Formula	Space group	Case	Theory	Average volume per atom [Å³/atom]
orthorhombic WMo	Cmme, no. 67	-	MACE-MPA-0 (machine-learned potential)	15.9
ScIn2SbTe6	Pm	-	rVV10	35.3
orthorhombic Pd9AlIn2	Immm, no. 71	under biaxial strain of +2.4% in the (001) plane	PBEsol	15.4
orthorhombic LaSbS2F2	Pmn2_1, no. 31	under biaxial strain of +2.25% in the (001) plane	LDA	18.0
monoclinic K2LuInO4	P2/m, no. 10	-	r2SCAN+D3(BJ)	14.7
cubic double perovskite strontium aluminum niobate	-	-	MS2	11.9
cubic ZrNbGa4	F-43m, no. 216	-	PBEsol	15.9
RbMg4P2As	P4/mmm	-	HSE06	25.2